At the DFT-PBEsol level, SrLaAgIn [F4̄3m] shows an electronic DOS in a window of about ±0.2 eV centered on the Fermi energy of 0.741 states/eV per atom, a Fermi-surface average of v_F of 4.049 10⁵ m/s, a Voigt–Reuss–Hill shear modulus of 17.88 GPa, a VRH Young's modulus of 47.28 GPa, a C11 of 57.08 GPa and a C12 of 38.03 GPa.
At the BEEF-vdW level, ZrCl2Br2 [P2/c] shows an atomic volume of 34.1 Å3/atom.
At the hybrid DFT (HSE06) level, Zn substituting for Al (13-fold site) in Ru5Al6 [C2/m] (1 in 18) shows an electronic DOS in a window of about ±0.4 eV centered on the Fermi energy of 0.416 states/eV per atom.
According to hybrid DFT (HSE06), Si substituting for Ge (site 1 of 3) in Rh5Ge7 [I4mm] (1 in 21) has an energy of substitution of -0.20 eV.
At the DFT (r2SCAN) level, antimony replacing lead (SbPb) in La₅Pb₃S [P6₃/mcm] (sublattice concentration 1/12) shows an energy of substitution of -1.04 eV.
According to MACE-MPA-0 (machine-learned potential), a neutral carbon-on-silicon antisite (CSi) in CeCr₂CSi₂ [P4/mmm] (pure-element reservoirs, 24-atom supercell) has a formation energy E_f of 2.21 eV.
According to PET-OMAD-S (machine-learned potential), a neutral Sn vacancy in Mg3Ir2RhSn3 [P-62m] (27-atom cell, from the pure elements) has a formation energy E_f of 2.16 eV.
At the DFT (r2SCAN) level, a 2D sheet of Bi₃Te₄ (remark: doubtful) shows an electronic DOS in a window of about ±0.4 eV centered on the Fermi energy of 0.422 states/eV per atom.